Compound & Symmetry & System & Method & Remark & Result & measured \\
\hline
SiBiTe$_3$ & - & free-standing 2D crystal & rMS-RPBEl & - & ionisation energy 5.30 eV & - \\
orthorhombic Ca$_2$RhPt$_3$Si$_4$ & C222 & zinc incorporated on the silicon sublattice (site 3 of 3), 1 out of 12 & HISS & - & mean density of states in a window of roughly ±0.4 eV centred on E$_F$ 0.279 states/eV per atom & - \\
AgZn4 & C2/m & (001) surface, 11.0 Å film & HSE06 & - & calculated energy gap 0.00 eV & - \\
hexagonal Ti$_6$Al$_2$P & P$\bar{6}$2m & neutral antisite phosphorus on the aluminum sublattice, 54-atom supercell & r2SCAN & - & mean density of states in a window of roughly ±0.4 eV centred on E$_F$ 0.808 states/eV per atom & - \\
monoclinic LaO$_2$ & C2/m & (010) facet, film 6.1 angstroms in thickness & MVS & - & ionisation energy 3.50 eV & - \\
orthorhombic Pb$_4$SnS$_3$Se$_2$ & Imm2 & (100) facet, film 8.4 angstroms in thickness & PBEsol & - & surface energy per unit area 0.30 J m⁻² & - \\
monoclinic Na$_2$ThAg$_2$Se$_4$ & C2/m & - & HSE06 & - & shortest interatomic distance d$_{min}$ 2.642 Å & - \\
triclinic HfTi$_2$VSi$_8$ & P1 & neutral silicon vacancy (next to 2 Hf, 2 Si and 4 Ti), 36-atom supercell, referenced to the pure elements & HSE06 & doubtful: it includes the strain energy of another functional's geometry & ΔE$_f$ 0.74 eV & - \\
rhombohedral LaPdCuGa & R3m & (11$\bar{2}$0) facet, film 4.3 angstroms in thickness & HSE12s & - & mean density of states in a window of roughly ±0.2 eV centred on E$_F$ 0.719 states/eV per atom & - \\
Mg3Y3PdCu2 & P-62m & (10-10) surface, 19.2 Å film & vdW-DF2 & - & mean density of states in a window of roughly ±0.2 eV centred on E$_F$ 0.999 states/eV per atom & - \\
Ni2Ag2In5Bi & P3m1 & - & SevenNet-0 (machine-learned potential) & - & lowest ω$_{opt}$(Γ) (< 0 if imaginary) 25.24 cm^-1 & - \\
rhombohedral MgHgZn$_2$Te$_4$ & R3m & neutral zinc vacancy (site 2 of 2), 32-atom supercell & r2SCAN & - & mean radial displacement of the defect's first coordination shell (positive outward) -0.083 Å; largest displacement magnitude among host-lattice atoms 0.144 Å & - \\
trigonal Cs$_2$PtF$_6$ & P$\bar{3}$m1 & (11$\bar{2}$0) facet, film 9.3 angstroms in thickness & TASK & - & EA 3.36 eV & - \\
InVCGe & R3m & sheet, 4 layers & rev-vdW-DF2 & doubtful & electron work function 4.12 eV & - \\
orthorhombic Co$_4$PtNi & Pmm2 & - & BEEF-vdW & - & mean density of states in a window of roughly ±0.4 eV centred on E$_F$ 1.083 states/eV per atom; spin polarization ratio near the Fermi energy -64.24 %; largest atomic spin magnetic moment 1.739 μ_B & - \\
monoclinic InAu$_5$Sb$_2$ & P2$_1$/m & (100) facet, film 9.7 angstroms in thickness & PBEsol & - & calculated energy gap 0.00 eV & - \\
tetragonal Fe$_4$Co$_3$ & I4/mmm & - & r2SCAN & - & cell volume per atom 11.5 Å³/atom & - \\
InAlGa2P2Sb2 & P1 & - & PET-OMAD-S (machine-learned potential) & - & bulk elastic modulus 60 GPa & - \\
tetragonal YTi$_2$Co$_2$ & I4/mmm & iron incorporated on the cobalt sublattice, 1 out of 10 & r2SCAN+rVV10 & - & mean density of states in a window of roughly ±0.4 eV centred on E$_F$ 0.808 states/eV per atom & - \\
SnGe3 & Pmm2 & (110) surface, 3.5 Å film, hydrogen-capped & r2SCAN & - & EA 3.06 eV & - \\
cubic Pd$_6$BiO$_8$ & Fm$\bar{3}$m & - & r2SCAN & - & lattice parameter a 9.642 Å & - \\
orthorhombic LuCuO$_3$ & Pnma & - & r2SCAN & - & lattice parameter a 6.122 Å; lattice parameter b 6.879 Å; length of lattice vector c 5.133 Å & - \\
hexagonal La$_3$MnGaS$_7$ & P6$_3$ & neutral oxygen in an interstitial position, 24-atom supercell & PBEsol+DMFT & not the ground state & largest persistent d-electron local moment in the paramagnet 4.720 μ_B; largest instantaneous d-shell magnetic moment 4.750 μ_B & - \\
hexagonal GaTe & - & indium incorporated on the tellurium sublattice, 1 out of 16 & BEEF-vdW & - & substitutional energy 2.09 eV & - \\
orthorhombic MgCu$_2$O$_4$ & Imma & neutral copper vacancy (4-fold site), 28-atom supercell & r2SCAN+D3(BJ)-ATM & - & mean density of states in a window of roughly ±0.4 eV centred on E$_F$ 0.443 states/eV per atom; spin polarization ratio near the Fermi energy -54.26 %; total magnetization of the cell 2.178 μ_B; largest atomic spin magnetic moment 0.702 μ_B & - \\
rhombohedral Ba$_2$BiTaO$_6$ & R$\bar{3}$ & neutral bismuth vacancy, 40-atom supercell, referenced to the pure elements & r2SCAN+D3(BJ)-ATM & doubtful: it includes the strain energy of another functional's geometry & ΔE$_f$ 4.72 eV & - \\
TiW2NbO8 & - & (010) film, about 10 Å thick (on the ordered crystal's own axes), with S for the outermost O & PBEsol & - & mean density of states in a window of roughly ±0.2 eV centred on E$_F$ 0.487 states/eV per atom & - \\
rhombohedral ordered GaP$_{0.75}$As$_{0.25}$ & R3m & neutral antisite phosphorus on the arsenic sublattice (site 1 of 2), 48-atom supercell & GW (G₀W₀@r2SCAN) & - & calculated largest gap near E$_F$ 1.874 eV; calculated HOMO-LUMO gap 1.874 eV & GaP0.75As0.25 (alloy, F-43m): band gap = 2.12 eV (300 K, indirect, single-crystal epitaxial film, optical measurement) \\
tetragonal La$_2$Zn$_2$In & P4/mbm & (100) facet, film 10.8 angstroms in thickness & N12 & - & electron work function 2.44 eV & - \\
orthorhombic Mn$_2$ReCdGe$_2$ & Cccm & - & PBEsol & - & formation energy 0.19 eV/atom & - \\
tetragonal La$_2$ScGe$_2$ & P4/mbm & (100) facet, film 11.2 angstroms in thickness & HSE06 & doubtful: the smearing may have much effect on the result & electron work function 2.38 eV & - \\
tetragonal Ti$_5$In$_4$ & I4/mmm & (110) facet, film 21.4 angstroms in thickness & LDA & doubtful: it includes the strain energy of another functional's geometry & surface energy per unit area 1.86 J m⁻² & - \\